Task: estimate the PBEsol on r2SCAN+rVV10 geometries result for perovskite SrZrO3 with 1 Ga for Zr and 1 interstitial H in 8 formula units (lowest arrangement found, stress-free, space group P1, pseudocubic axes a ≤ b ≤ c) (remark: not checked against measurements).
Answer: average a-axis dynamical effective charge of gallium 3.83 e, average Born effective charge of Ga along the b axis 3.92 e, average c-axis Born charge of gallium 3.52 e, average a-axis dynamical effective charge of oxygen -2.74 e, average Born effective charge of O along the b axis -2.72 e and average c-axis Born charge of oxygen -2.69 e